Relaxed structures from a DFT study of a Ga vacancy near the interface of Al2SiO5 on GaN(0001)

They can include metastable forms and reference structures, such as a clean host or a free molecule. Learned potentials proposed many of the starting structures, and made any amorphous part.

A periodic cell (Al30Ga74H4N75O76Si15, charge +4, net moment 1 μB), relaxed in HSE06:
274
Lattice="11.4785 0 0 -0.4415 11.47 0 0.5053 -0.5656 23.5528" pbc="T T T"
N 8.089 5.508 0.045
N 7.255 8.566 0.022
N 3.591 0.906 0.051
N 0.472 1.642 0.068
N 2.694 3.936 0.092
N 10.296 7.825 0.079
N 1.011 10.118 0.06
N 9.391 10.828 0.107
Ga 8.483 0.701 0.478
Ga 5.396 1.44 0.483
Ga 7.573 3.68 0.493
Ga 3.59 7.566 0.488
Ga 10.693 2.984 0.63
Ga 4.487 4.42 0.571
Ga 1.433 5.281 0.626
Ga 9.895 5.978 0.596
N 4.951 6.267 0.563
Ga 6.767 6.806 0.575
Ga 5.899 9.809 0.574
Ga 2.816 10.561 0.608
Ga 2.239 2.165 0.688
Ga 0.587 8.323 0.672
Ga 8.934 9.047 0.74
Ga -0.327 11.36 0.714
N 8.479 0.657 2.482
N 5.408 1.395 2.489
N 7.604 3.696 2.488
Ga 4.936 6.267 2.543
N 2.28 2.17 2.626
N 10.692 2.963 2.591
N 4.494 4.407 2.633
N 1.438 5.284 2.595
N 9.844 6.016 2.559
N 6.785 6.766 2.637
N 3.57 7.605 2.614
N 0.543 8.323 2.615
N 5.868 9.822 2.584
N 2.753 10.615 2.577
N -0.359 11.35 2.645
N 8.9 9.057 2.696
Ga 6.734 0.153 3.15
Ga 8.919 2.436 3.146
Ga 5.854 3.18 3.122
Ga 8.072 5.466 3.123
Ga 3.644 0.921 3.182
Ga 0.515 1.674 3.231
Ga 2.731 3.968 3.181
Ga 11.154 4.744 3.193
Ga 1.866 7.053 3.227
Ga 10.26 7.791 3.221
Ga 4.074 9.351 3.173
Ga 0.997 10.106 3.232
Ga 9.341 10.865 3.221
Ga 7.127 8.504 3.255
N 6.744 0.156 5.133
N 8.939 2.424 5.125
N 5.868 3.191 5.114
N 8.267 5.306 5.055
N 3.635 0.955 5.16
N 0.521 1.676 5.191
N 2.729 3.986 5.16
N 11.178 4.746 5.158
N 1.858 7.06 5.194
N 10.25 7.821 5.188
N 4.066 9.407 5.16
N 0.981 10.122 5.194
N 9.338 10.837 5.184
N 7.072 8.422 5.399
Ga 11.552 -0.099 5.837
Ga 8.502 0.668 5.806
Ga 5.406 1.4 5.784
Ga 2.266 2.176 5.817
Ga 10.69 2.969 5.782
Ga 7.614 3.66 5.774
Ga 4.45 4.155 5.841
Ga 1.437 5.269 5.816
Ga 9.89 6.037 5.781
Ga 0.51 8.369 5.841
Ga 2.709 10.689 5.838
Ga 3.402 7.835 5.898
Ga 8.96 9.079 5.878
Ga 5.765 9.948 5.861
N 6.432 7.373 6.03
N 6.553 7.21 7.28
N 5.381 1.503 7.724
N 10.701 2.998 7.734
N 7.602 3.734 7.712
N 4.527 4.544 7.682
N 1.454 5.301 7.747
N 9.868 6.074 7.715
N 3.622 7.616 7.745
N 11.579 -0.068 7.797
N 8.502 0.699 7.752
N 2.314 2.234 7.777
N 0.567 8.384 7.786
N 8.982 9.141 7.796
N 5.805 9.951 7.773
N 2.743 10.647 7.795
Ga 4.888 6.312 8.335
Ga 6.722 0.27 8.389
Ga 3.64 0.953 8.437
Ga 0.533 1.717 8.412
Ga 8.972 2.45 8.405
Ga 5.836 3.262 8.401
Ga 2.737 4.021 8.419
Ga 11.198 4.753 8.382
Ga 8.276 5.354 8.368
Ga 1.85 7.078 8.428
Ga 10.296 7.858 8.422
Ga 7.207 8.768 8.383
Ga 4.063 9.397 8.485
Ga 0.987 10.168 8.505
Ga 9.384 10.921 8.47
N 8.071 5.575 10.2
N 6.713 0.263 10.29
N 8.947 2.518 10.344
N 5.81 3.297 10.31
N 11.165 4.777 10.305
N 4.955 6.293 10.261
N 1.887 7.079 10.328
N 10.312 7.84 10.335
N 7.133 8.596 10.271
N 3.641 0.944 10.386
N 0.504 1.717 10.358
N 2.743 4.037 10.354
N 4.067 9.329 10.402
N 9.308 10.885 10.422
N 0.975 10.195 10.5
Ga 2.285 2.231 10.905
Ga 7.589 3.805 10.884
Ga 9.85 6.071 10.886
Ga 6.713 6.813 10.87
Ga 5.837 9.922 10.935
Ga 8.441 0.737 11.01
Ga 5.4 1.491 10.971
Ga 10.704 3.026 11.004
Ga 4.499 4.543 11.045
Ga 1.428 5.324 10.988
Ga 0.588 8.354 10.992
Ga 8.907 9.051 11.025
Ga 11.485 -0.035 11.082
Ga 3.632 7.547 11.098
Ga 2.802 10.628 11.146
H 8.938 8.662 12.498
O 6.827 6.412 12.63
O 6.041 10.399 12.623
O 2.23 2.1 12.748
O 7.552 3.846 12.708
O 9.771 5.669 12.687
O 5.462 1.841 12.807
O 1.143 5.483 12.849
O 3.548 7.037 12.837
O 0.965 8.197 12.784
O 11.074 0.392 12.904
O 8.361 1.106 12.854
O 11.108 3.171 12.877
O 4.156 4.177 12.873
O 3.297 10.475 12.893
Al 7.12 2.275 13.441
Al 0.61 1.786 13.526
Al 11.115 4.838 13.508
Al 8.178 5.45 13.518
Al 3.863 2.248 13.603
Al 2.126 6.681 13.779
Al 9.5 0.184 13.925
O 8.131 10.093 14.047
Si 6.447 10.084 14.12
Al 6.333 7.054 14.249
Si 0.532 8.837 14.217
Si 4.258 4.781 14.408
O 1.309 10.232 14.434
Si 2.845 10.822 14.388
O 10.468 8.891 14.482
O 8.104 7.041 14.577
O 5.899 8.65 14.574
O 3.453 0.92 14.658
O 8.783 4.474 14.843
O 5.546 5.609 14.793
Al 8.816 8.63 14.891
O 2.919 5.513 15.038
O 7.148 2.357 15.109
O 4.08 3.274 15.1
O 1.14 7.554 15.095
O 6.472 -0.307 15.21
O 0.765 1.692 15.186
O 11.197 5.245 15.266
O 9.726 0.726 15.506
O 3.521 10.288 15.83
Si 9.767 4.742 16.021
Al 0.082 6.75 16.449
O 8.531 9.157 16.474
Al 1.004 0.786 16.571
Si 6.667 2.412 16.588
Al 5.544 -0.331 16.652
Al 3.548 2.38 16.685
O 5.275 1.526 16.834
O 10.091 3.365 16.847
O 1.742 3.485 16.881
Al 2.727 5.02 16.888
O 9.687 6.107 16.929
O 0.72 10.541 16.882
Al 9.463 1.325 17.052
O 6.569 3.878 17.193
O 2.643 0.953 17.277
O 1.45 6.163 17.415
O 11.122 8.127 17.434
Al 2.597 10.62 17.37
O 3.871 6.582 17.495
O 7.757 1.631 17.593
O 6.74 6.808 17.574
Al 11.703 3.227 17.663
O 3.933 3.857 17.703
O 11.286 1.38 17.885
Si 8.127 9.684 17.894
O 6.532 10.171 17.89
Si 0.368 9.397 17.997
O 9.381 -0.313 18.228
Al 8.442 6.744 18.174
O 2.005 9.027 18.181
O 4.158 10.776 18.194
Si 5.307 6.881 18.253
Al 2.445 7.304 18.396
Al 5.475 4.013 18.508
O 8.408 8.412 18.881
O 11.349 4.147 19.099
O 4.886 8.183 19.129
Al 5.308 9.88 19.13
O 11.249 10.187 19.237
Al 10.745 0.138 19.264
O 8.822 5.328 19.263
O 5.364 5.595 19.332
O 9.227 2.583 19.443
Al 7.569 1.886 19.453
Si 9.812 4.136 19.628
O 6.141 2.893 19.678
O 2.221 6.931 20.024
O 7.406 0.318 20.238
O 10.694 0.917 20.904
O 5.464 9.993 20.943
Al 5.582 5.985 21.041
O 1.757 -0.376 21.33
O 1.426 2.56 21.326
O 10.201 3.87 21.262
O 2.4 4.697 21.326
O 9.453 7.216 21.318
O 6.369 7.504 21.3
O 7.716 2.432 21.375
O 2.981 9.083 21.386
O 8.119 9.787 21.388
Al 9.467 2.202 21.499
O 4.578 2.398 21.453
Si 6.138 2.965 21.537
O 0.442 6.053 21.502
Si 2.399 6.33 21.497
O 0.286 8.627 21.465
Si 6.859 10.763 21.466
Al 0.519 4.215 21.573
O 4.08 6.692 21.628
Al 7.987 8.079 21.642
Al 4.632 8.485 21.612
O 6.174 4.567 21.708
Al 0.828 0.982 21.753
Al 3.073 3.146 21.788
Si 1.551 9.596 21.829
Si 10.934 7.302 21.873
H 4.046 0.367 22.584
H 8.612 4.97 22.578
H 9.888 10.17 22.643
N 7.204 -0.394 23.26
N 9.483 1.905 23.411
N 2.315 6.513 23.397
N 6.299 2.642 23.451
N 11.712 4.155 23.518
N 4.662 8.761 23.53

A periodic cell (Al30Ga74H4N75O76Si15, charge +4, net moment 1 μB), relaxed in HSE06:
274
Lattice="11.4785 0 0 -0.4415 11.47 0 0.5053 -0.5656 23.5528" pbc="T T T"
N 7.232 8.601 0.021
N 3.567 0.917 0.056
N 0.432 1.657 0.074
N 2.65 3.94 0.083
N 8.054 5.533 0.073
N 10.265 7.83 0.086
N 0.981 10.13 0.067
N 9.356 10.857 0.108
Ga 8.443 0.725 0.496
Ga 5.37 1.46 0.501
N 4.912 6.262 0.515
Ga 6.723 6.834 0.541
Ga 3.55 7.566 0.471
Ga 10.656 3.007 0.631
Ga 7.537 3.725 0.555
Ga 4.443 4.417 0.564
Ga 1.383 5.286 0.605
Ga 9.855 5.989 0.618
Ga 5.859 9.82 0.568
Ga 2.795 10.562 0.601
Ga 2.204 2.17 0.687
Ga 0.563 8.33 0.66
Ga 8.917 9.069 0.732
Ga -0.355 11.372 0.718
N 8.452 0.695 2.501
N 5.396 1.411 2.505
Ga 4.891 6.274 2.503
N 2.257 2.174 2.624
N 10.659 2.979 2.597
N 7.572 3.775 2.578
N 4.456 4.417 2.627
N 1.391 5.288 2.585
N 9.78 6.037 2.616
N 6.724 6.806 2.588
N 3.534 7.606 2.587
N 0.532 8.333 2.601
N 5.858 9.828 2.587
N 2.747 10.619 2.574
N -0.372 11.364 2.646
N 8.902 9.085 2.681
Ga 6.716 0.153 3.171
Ga 3.627 0.926 3.183
Ga 0.489 1.689 3.232
Ga 8.886 2.479 3.175
Ga 5.816 3.199 3.151
Ga 2.691 3.975 3.177
Ga 11.11 4.757 3.204
Ga 7.993 5.572 3.187
Ga 1.839 7.052 3.218
Ga 10.259 7.819 3.222
Ga 7.143 8.514 3.22
Ga 4.062 9.342 3.162
Ga 0.989 10.116 3.226
Ga 9.326 10.896 3.217
N 6.747 0.077 5.149
N 8.87 2.532 5.148
N 5.844 3.196 5.131
N 4.09 9.352 5.147
N 3.634 0.949 5.158
N 0.49 1.691 5.19
N 2.68 3.975 5.154
N 11.097 4.772 5.164
N 1.841 7.041 5.183
N 10.291 7.849 5.176
N 0.996 10.131 5.188
N 9.332 10.882 5.175
N 7.891 5.854 5.335
N 7.205 8.231 5.344
Ga 11.557 -0.091 5.84
Ga 8.48 0.707 5.811
Ga 5.418 1.356 5.791
Ga 2.244 2.157 5.822
Ga 10.657 2.985 5.803
Ga 7.545 3.777 5.829
Ga 1.39 5.261 5.823
Ga 9.875 6.1 5.823
Ga 0.532 8.38 5.846
Ga 9.002 9.102 5.84
Ga 2.737 10.672 5.835
Ga 4.392 4.109 5.861
N 7.145 6.924 5.936
Ga 3.373 7.812 5.897
Ga 5.827 9.782 5.852
N 6.89 6.848 7.328
N 8.512 0.697 7.747
N 5.399 1.46 7.722
N 10.706 2.981 7.74
N 7.612 3.745 7.735
N 4.52 4.501 7.69
N 1.45 5.274 7.747
N 9.886 6.06 7.733
N 3.666 7.571 7.724
N 11.587 -0.091 7.795
N 2.317 2.204 7.776
N 0.6 8.369 7.784
N 8.985 9.113 7.759
N 5.841 9.863 7.757
N 2.769 10.616 7.786
Ga 8.128 5.52 8.275
Ga 4.927 6.265 8.323
Ga 7.213 8.629 8.322
Ga 6.742 0.208 8.367
Ga 3.654 0.927 8.434
Ga 0.528 1.699 8.418
Ga 8.96 2.471 8.404
Ga 5.855 3.227 8.4
Ga 2.728 3.995 8.43
Ga 11.172 4.745 8.39
Ga 1.87 7.044 8.426
Ga 10.315 7.841 8.413
Ga 4.088 9.359 8.476
Ga 1.007 10.154 8.506
Ga 9.378 10.897 8.455
N 8.079 5.565 10.175
N 7.149 8.546 10.224
N 6.726 0.225 10.268
N 8.96 2.496 10.342
N 5.828 3.268 10.308
N 11.177 4.755 10.311
N 4.977 6.263 10.251
N 1.907 7.052 10.322
N 10.332 7.824 10.326
N 3.657 0.921 10.38
N 0.515 1.697 10.361
N 2.751 4.011 10.361
N 4.079 9.301 10.396
N 9.322 10.858 10.41
N 0.997 10.18 10.496
Ga 2.299 2.203 10.906
Ga 7.615 3.806 10.859
Ga 9.845 6.045 10.859
Ga 6.739 6.78 10.876
Ga 5.866 9.877 10.892
Ga 8.454 0.714 10.989
Ga 5.422 1.462 10.958
Ga 10.713 3.007 11.01
Ga 4.516 4.514 11.038
Ga 1.434 5.301 10.992
Ga 0.607 8.335 10.98
Ga 8.911 9.021 10.999
Ga 11.498 -0.056 11.078
Ga 3.653 7.514 11.092
Ga 2.826 10.607 11.154
H 8.893 8.619 12.47
O 6.844 6.4 12.642
O 6.089 10.318 12.586
O 7.583 3.836 12.694
O 9.789 5.659 12.673
O 8.376 1.082 12.833
O 5.49 1.819 12.797
O 2.261 2.066 12.751
O 3.582 7.004 12.834
O 1.036 8.211 12.763
O 11.101 0.382 12.903
O 11.133 3.161 12.885
O 4.179 4.164 12.873
O 1.157 5.475 12.853
O 3.335 10.53 12.906
Al 7.149 2.263 13.419
Al 0.634 1.776 13.536
Al 11.123 4.834 13.515
Al 8.205 5.434 13.513
Al 3.895 2.234 13.59
Al 2.16 6.656 13.776
Al 9.526 0.182 13.91
O 8.174 10.086 14.036
Si 6.487 10.065 14.093
Si 0.589 8.836 14.196
Al 6.368 7.048 14.261
Si 4.291 4.774 14.409
O 10.518 8.875 14.427
Si 2.89 10.834 14.415
O 1.365 10.22 14.46
O 8.142 7.033 14.575
O 5.945 8.646 14.601
O 3.5 0.938 14.707
O 5.569 5.609 14.803
O 8.831 4.48 14.853
Al 8.87 8.619 14.858
O 2.938 5.477 15.05
O 6.497 -0.296 15.146
O 7.216 2.372 15.087
O 4.148 3.257 15.084
O 1.189 7.55 15.073
O 0.816 1.706 15.194
O 11.213 5.279 15.27
O 9.745 0.757 15.482
O 3.579 10.298 15.852
Si 9.794 4.78 16.045
Al 0.117 6.787 16.427
O 8.63 9.16 16.446
Al 5.647 -0.397 16.642
Al 1.11 0.928 16.642
Al 3.756 2.314 16.633
Si 6.756 2.419 16.569
O 5.394 1.496 16.82
O 10.086 3.442 16.945
Al 2.691 4.98 16.897
O 9.712 6.152 16.949
O 0.799 10.661 16.927
Al 9.511 1.289 17.048
O 1.633 3.539 16.998
O 6.621 3.875 17.187
O 2.753 1.024 17.322
O 1.467 6.193 17.411
O 11.188 8.206 17.361
Al 2.676 10.671 17.402
O 3.899 6.653 17.543
O 7.82 1.626 17.583
O 3.97 3.846 17.636
O 6.747 6.829 17.581
Al 11.647 3.286 17.815
Si 8.163 9.682 17.845
O 6.564 10.151 17.776
O 11.286 1.417 17.936
Si 0.423 9.461 17.971
O 9.398 -0.309 18.226
Al 8.441 6.766 18.169
O 2.049 9.072 18.186
O 4.241 10.814 18.209
Si 5.33 6.953 18.298
Al 2.451 7.336 18.389
Al 5.504 4.046 18.481
O 8.421 8.437 18.865
O 5 8.275 19.186
Al 5.442 10.024 19.189
O 11.267 10.192 19.233
Al 10.756 0.132 19.278
O 11.302 4.13 19.317
O 8.779 5.35 19.273
O 5.382 5.615 19.338
Al 7.506 1.793 19.425
O 9.136 2.589 19.532
O 6.148 2.897 19.661
Si 9.705 4.144 19.716
O 7.132 0.139 20.037
O 2.198 6.941 20.013
O 10.648 0.907 20.924
O 5.378 9.981 21.047
Al 5.616 5.946 21.061
O 1.742 -0.37 21.344
O 1.374 2.558 21.313
O 2.339 4.7 21.298
O 9.41 7.254 21.323
O 6.359 7.484 21.334
O 7.605 2.111 21.377
O 4.55 2.461 21.447
O 10.045 3.89 21.356
O 2.923 9.019 21.412
O 8.057 9.846 21.367
Al 9.394 2.182 21.527
Si 6.131 2.936 21.519
Al 0.437 4.227 21.485
O 0.381 6.064 21.48
Si 2.382 6.33 21.477
O 0.229 8.651 21.483
Si 6.764 10.78 21.476
O 4.076 6.639 21.607
Al 7.954 8.126 21.644
Al 4.597 8.446 21.581
O 6.332 4.535 21.657
Al 0.794 0.982 21.763
Al 3.015 3.159 21.777
Si 1.515 9.594 21.837
Si 10.892 7.312 21.874
H 4.028 0.374 22.589
H 8.597 4.961 22.607
H 9.855 10.21 22.643
N 7.167 -0.367 23.266
N 9.427 1.935 23.446
N 2.281 6.516 23.373
N 6.281 2.664 23.465
N 11.662 4.172 23.504
N 4.629 8.751 23.526

A periodic cell (Al30Ga74H4N75O76Si15, charge +3), relaxed in HSE06:
274
Lattice="11.4785 0 0 -0.4415 11.47 0 0.5053 -0.5656 23.5528" pbc="T T T"
N 8.08 5.512 0.049
N 7.241 8.582 0.031
N 3.577 0.903 0.053
N 0.454 1.638 0.072
N 2.678 3.928 0.09
N 10.275 7.824 0.085
N 0.989 10.115 0.071
N 9.371 10.832 0.112
Ga 8.463 0.707 0.487
Ga 5.381 1.449 0.492
Ga 7.564 3.697 0.536
N 4.942 6.257 0.533
Ga 3.574 7.554 0.512
Ga 10.676 2.986 0.64
Ga 4.474 4.411 0.576
Ga 1.414 5.274 0.629
Ga 9.875 5.975 0.624
Ga 6.766 6.809 0.593
Ga 5.873 9.805 0.587
Ga 2.8 10.554 0.616
Ga 2.221 2.16 0.695
Ga 0.568 8.314 0.678
Ga -0.347 11.358 0.729
Ga 8.921 9.049 0.76
N 8.468 0.658 2.484
N 5.397 1.396 2.488
N 7.594 3.704 2.503
Ga 4.94 6.259 2.535
N 2.269 2.167 2.629
N 10.682 2.961 2.594
N 4.485 4.4 2.62
N 1.428 5.278 2.592
N 9.829 6.014 2.57
N 6.779 6.766 2.615
N 3.564 7.594 2.611
N 0.535 8.317 2.617
N 5.855 9.823 2.588
N 2.741 10.612 2.581
N 8.887 9.054 2.708
N -0.372 11.347 2.655
Ga 5.853 3.182 3.139
Ga 6.725 0.153 3.156
Ga 3.636 0.919 3.188
Ga 0.503 1.675 3.241
Ga 8.906 2.443 3.168
Ga 2.723 3.967 3.187
Ga 11.136 4.745 3.213
Ga 1.857 7.045 3.232
Ga 10.249 7.78 3.236
Ga 4.064 9.345 3.177
Ga 0.985 10.099 3.24
Ga 9.326 10.862 3.235
Ga 8.058 5.473 3.253
Ga 7.111 8.49 3.269
N 6.738 0.152 5.135
N 8.937 2.403 5.132
N 5.876 3.183 5.117
N 8.141 5.42 5.129
N 3.634 0.952 5.163
N 0.521 1.669 5.197
N 2.741 3.986 5.162
N 11.192 4.741 5.165
N 1.865 7.054 5.195
N 10.251 7.804 5.194
N 4.057 9.407 5.16
N 0.975 10.112 5.199
N 9.33 10.821 5.193
N 7.048 8.427 5.408
Ga 7.65 3.745 5.734
Ga 9.8 5.99 5.741
Ga 11.544 -0.107 5.837
Ga 8.501 0.668 5.807
Ga 5.412 1.408 5.783
Ga 2.267 2.178 5.816
Ga 10.681 2.972 5.773
Ga 4.469 4.158 5.837
Ga 1.432 5.263 5.814
Ga 0.501 8.351 5.841
Ga 2.702 10.685 5.837
Ga 3.412 7.827 5.896
Ga 8.95 9.05 5.872
Ga 5.76 9.946 5.859
N 6.378 7.395 6.046
N 6.521 7.223 7.292
N 5.38 1.502 7.726
N 10.705 2.992 7.734
N 7.609 3.723 7.709
N 4.532 4.546 7.682
N 1.461 5.297 7.749
N 9.879 6.067 7.709
N 3.616 7.618 7.747
N 11.581 -0.071 7.801
N 8.504 0.691 7.756
N 2.317 2.233 7.778
N 0.57 8.381 7.788
N 8.983 9.134 7.796
N 5.802 9.955 7.776
N 2.742 10.647 7.796
Ga 8.275 5.357 8.332
Ga 4.899 6.32 8.322
Ga 6.722 0.271 8.383
Ga 3.642 0.953 8.432
Ga 0.533 1.717 8.406
Ga 8.969 2.452 8.39
Ga 5.849 3.264 8.386
Ga 2.746 4.022 8.412
Ga 11.196 4.753 8.366
Ga 1.852 7.075 8.422
Ga 10.296 7.843 8.408
Ga 7.207 8.765 8.374
Ga 4.061 9.396 8.481
Ga 0.988 10.164 8.501
Ga 9.384 10.913 8.464
N 8.074 5.576 10.182
N 6.717 0.263 10.287
N 8.955 2.515 10.338
N 5.816 3.296 10.304
N 11.172 4.772 10.301
N 4.961 6.292 10.257
N 1.895 7.075 10.326
N 10.319 7.838 10.33
N 7.137 8.594 10.264
N 3.645 0.942 10.386
N 0.51 1.714 10.358
N 2.75 4.033 10.353
N 4.069 9.328 10.402
N 9.314 10.88 10.424
N 0.982 10.194 10.502
Ga 2.291 2.229 10.901
Ga 7.597 3.807 10.865
Ga 9.852 6.066 10.867
Ga 6.721 6.809 10.859
Ga 5.842 9.919 10.918
Ga 8.447 0.737 10.997
Ga 5.404 1.494 10.962
Ga 10.709 3.024 10.995
Ga 4.507 4.542 11.034
Ga 1.433 5.319 10.978
Ga 0.595 8.35 10.982
Ga 8.911 9.044 11.016
Ga 11.492 -0.037 11.077
Ga 3.641 7.542 11.092
Ga 2.809 10.627 11.149
H 8.926 8.637 12.486
O 6.841 6.419 12.626
O 6.047 10.381 12.611
O 2.241 2.1 12.749
O 7.565 3.851 12.696
O 9.783 5.671 12.677
O 8.366 1.109 12.844
O 5.468 1.843 12.803
O 1.158 5.482 12.847
O 3.569 7.039 12.838
O 1.002 8.203 12.775
O 11.087 0.396 12.905
O 11.118 3.173 12.878
O 4.167 4.182 12.872
O 3.312 10.496 12.9
Al 7.127 2.28 13.425
Al 0.621 1.79 13.527
Al 11.126 4.842 13.499
Al 8.191 5.451 13.506
Al 3.872 2.25 13.601
Al 2.144 6.682 13.77
Al 9.51 0.196 13.912
O 8.148 10.103 14.028
Si 6.463 10.09 14.106
Al 6.352 7.061 14.244
Si 0.559 8.839 14.204
Si 4.276 4.787 14.405
O 10.492 8.894 14.444
O 1.337 10.227 14.446
Si 2.868 10.829 14.401
O 8.124 7.047 14.57
O 5.929 8.657 14.585
O 3.462 0.931 14.672
O 8.796 4.486 14.843
O 5.563 5.615 14.79
Al 8.841 8.638 14.857
O 2.939 5.519 15.045
O 7.163 2.378 15.092
O 4.1 3.279 15.097
O 1.157 7.553 15.084
O 6.481 -0.288 15.179
O 0.781 1.702 15.19
O 11.209 5.253 15.261
O 9.729 0.747 15.492
O 3.552 10.299 15.845
Si 9.78 4.754 16.02
Al 0.103 6.76 16.44
O 8.602 9.19 16.439
Al 1.05 0.82 16.586
Si 6.689 2.421 16.573
Al 5.603 -0.354 16.657
Al 3.61 2.381 16.685
O 5.307 1.528 16.824
O 10.099 3.379 16.856
O 1.744 3.506 16.913
Al 2.745 5.028 16.896
O 9.708 6.119 16.933
O 0.766 10.575 16.892
Al 9.481 1.338 17.041
O 6.601 3.885 17.184
O 2.682 0.982 17.299
O 1.468 6.176 17.412
O 11.161 8.151 17.411
Al 2.647 10.645 17.395
O 3.893 6.622 17.534
O 7.769 1.62 17.569
O 6.751 6.811 17.575
Al 11.706 3.243 17.686
O 3.97 3.876 17.69
O 6.546 10.16 17.801
O 11.298 1.392 17.889
Si 8.148 9.693 17.851
Si 0.4 9.419 17.988
O 9.381 -0.298 18.231
Al 8.448 6.746 18.172
O 2.033 9.048 18.196
O 4.207 10.809 18.212
Si 5.333 6.932 18.288
Al 2.451 7.318 18.406
Al 5.515 4.045 18.505
O 8.423 8.428 18.843
O 11.325 4.125 19.138
O 4.971 8.259 19.143
Al 5.407 9.994 19.182
O 11.26 10.195 19.226
Al 10.754 0.143 19.258
O 8.812 5.321 19.254
O 5.391 5.62 19.348
Al 7.528 1.802 19.43
O 9.179 2.562 19.46
Si 9.775 4.114 19.639
O 6.165 2.895 19.662
O 2.21 6.916 20.024
O 7.154 0.168 20.076
O 10.68 0.903 20.905
O 5.385 9.966 21.028
Al 5.623 5.953 21.073
O 1.758 -0.388 21.339
O 1.404 2.55 21.323
O 10.146 3.855 21.276
O 2.361 4.693 21.327
O 9.422 7.244 21.318
O 6.363 7.494 21.325
O 7.663 2.178 21.354
O 4.572 2.451 21.433
O 2.933 9.005 21.416
O 8.063 9.82 21.358
Al 9.443 2.177 21.514
Si 6.155 2.938 21.531
O 0.398 6.052 21.493
Si 2.398 6.325 21.5
O 0.244 8.636 21.473
Si 6.776 10.762 21.473
Al 0.483 4.217 21.574
O 4.087 6.641 21.617
Al 4.606 8.444 21.621
O 6.329 4.539 21.657
Al 7.964 8.108 21.669
Al 0.819 0.97 21.762
Al 3.047 3.148 21.789
Si 1.524 9.579 21.846
Si 10.902 7.302 21.881
H 4.028 0.354 22.587
H 8.598 4.97 22.584
H 9.879 10.17 22.648
N 7.179 -0.382 23.258
N 9.463 1.912 23.418
N 6.297 2.648 23.437
N 2.301 6.508 23.392
N 11.692 4.154 23.516
N 4.638 8.744 23.542
